HSE06 predicts that a Pd atom occupying a Mg lattice site (PdMg) in MgZn₇Se₈ (F4̄3m, No. 216) (an ordered alloy) has a nearest-neighbor Pd-Se distance (charge state +1) of 2.47 Å, a Pd off-site displacement, q = +1 of 0.03 Å, a nearest-neighbor Pd-Se distance (charge state 0) of 2.48 Å, a Pd off-site displacement, q = 0 of 0.13 Å, a nearest-neighbor Pd-Se distance (charge state -1) of 2.48 Å and a Pd off-site displacement, q = -1 of 0.06 Å.